Calculations on BaSb₂ [P2₁/m, No. 11] (+2.4% strain applied along the [001] axis) with PBEsol yield a lattice constant a of 5.132 angstrom, a cell length b of 4.382 angstrom, a unit cell dimension c of 9.370 angstrom, a mass per unit volume of 6.132 g/cm^3, a mean nearest-neighbour distance of 3.116 angstrom and a shortest Sb–X distance (X in the first shell) of 2.909 angstrom.
Calculations on ZrTiN [Cmmm, No. 65] (+1% strain applied along the [010] axis) with PBE yield a lattice constant a of 7.014 angstrom, a cell length b of 7.749 angstrom, a unit cell dimension c of 3.167 angstrom, a mass per unit volume of 5.907 g/cm^3, a mean nearest-neighbour distance of 2.159 angstrom and a shortest N–X distance (X in the first shell) of 2.107 angstrom.
With PBE+D3(BJ), we obtain for cadmium(II) chloride [R-3m, No. 166] a lattice constant a of 3.858 angstrom, a unit cell dimension c of 17.46 angstrom, a mass per unit volume of 4.057 g/cm^3, a mean nearest-neighbour distance of 2.655 angstrom, a shortest Cl–X distance (X in the first shell) of 2.655 angstrom and a distance from Cl to its farthest first-shell neighbor of 2.655 angstrom. Experiment gives it a = 3.854, c = 17.46 Å (hexagonal) and a density of 4 g/cm³ (298 K).
Calculations on rutile tantalum dioxide (pressure: 9 GPa) with PBEsol yield a lattice constant a of 4.908 angstrom, a unit cell dimension c of 2.821 angstrom, a mass per unit volume of 10.41 g/cm^3, a mean nearest-neighbour distance of 1.984 angstrom, a shortest Ta–X distance (X in the first shell) of 1.984 angstrom and a distance from Ta to its farthest first-shell neighbor of 2.049 angstrom. Experiment gives TaO2 (tetragonal, P42/mnm) at ambient pressure a = 4.709, c = 3.065 Å and a density of 10 g/cm³ (298 K).
With PBEsol, we obtain for Li₄SiCS₆ [C2, No. 5] a lattice constant a of 11.80 angstrom, a cell length b of 6.573 angstrom, a unit cell dimension c of 7.087 angstrom, a mass per unit volume of 1.941 g/cm^3, a mean nearest-neighbour distance of 2.077 angstrom and a conventional unit cell angle β of 126.0 deg.
Calculations on GaAlBi2 [P3m1] (-1.6% uniaxial strain along [0001]) with PBEsol yield a lattice constant a of 4.488 angstrom, a unit cell dimension c of 7.239 angstrom, a mass per unit volume of 6.768 g/cm^3, a mean nearest-neighbour distance of 2.732 angstrom, a shortest Bi–X distance (X in the first shell) of 2.726 angstrom and a distance from Bi to its farthest first-shell neighbor of 2.744 angstrom.
Calculations on SnGe₇S₂Se₆ [Pm, No. 6] (ε_biax = +1.6% in the (001) plane) with rev-vdW-DF2 yield a lattice constant a of 4.425 angstrom, a cell length b of 3.948 angstrom, a unit cell dimension c of 21.98 angstrom, a mass per unit volume of 5.038 g/cm^3, a mean nearest-neighbour distance of 2.552 angstrom and a shortest Sn–X distance (X in the first shell) of 2.686 angstrom.
With PBE, we obtain for SrAg2ZrTe4 [Cmm2] a lattice constant a of 9.008 angstrom, a cell length b of 10.31 angstrom, a unit cell dimension c of 5.654 angstrom, a mass per unit volume of 5.724 g/cm^3 and a mean nearest-neighbour distance of 2.840 angstrom.
With PBE+D3(BJ), we obtain for HfVSe₄ [P-3m1, No. 164] (ε_biax = -1% in the (0001) plane) a lattice constant a of 3.522 angstrom, a unit cell dimension c of 23.70 angstrom, a mass per unit volume of 7.113 g/cm^3, a mean nearest-neighbour distance of 2.573 angstrom, a shortest Hf–X distance (X in the first shell) of 2.631 angstrom and a distance from Hf to its farthest first-shell neighbor of 2.633 angstrom.
With PBEsol, we obtain for SnSi₃O₈ [Cmmm, No. 65] a lattice constant a of 6.040 angstrom, a cell length b of 6.223 angstrom, a unit cell dimension c of 5.666 angstrom, a mass per unit volume of 5.161 g/cm^3 and a mean nearest-neighbour distance of 1.808 angstrom.
With PBEsol, we obtain for RbPbI₂Br [P4/mmm, No. 123] (pressure: 4 GPa) a lattice constant a of 5.957 angstrom, a unit cell dimension c of 5.544 angstrom, a mass per unit volume of 5.287 g/cm^3, a mean nearest-neighbour distance of 3.114 angstrom, a shortest Rb–X distance (X in the first shell) of 4.069 angstrom and a distance from Rb to its farthest first-shell neighbor of 4.212 angstrom.
Calculations on Sr₂HfTiO₆ [I4/m, No. 87] with PBEsol yield a lattice constant a of 5.600 angstrom, a unit cell dimension c of 8.042 angstrom, a mass per unit volume of 6.552 g/cm^3, a mean nearest-neighbour distance of 2.098 angstrom, a shortest Ti–X distance (X in the first shell) of 1.959 angstrom and a distance from Ti to its farthest first-shell neighbor of 1.964 angstrom.